[DFT-PBE] MgZnO2 in R-3m, neutral Mg vacancy, 32-atom cell: mean radial displacement of the defect's first coordination shell (positive outward) = 0.141 Å, max. displacement of host atoms = 0.172 Å